Simulation summary

crystal	space group	system	method	total magnetic moment per atom [μ_B/atom]
HfVSe2Te2	P2/m	on the lattice of HfZrSe2Te2	LDA	0.19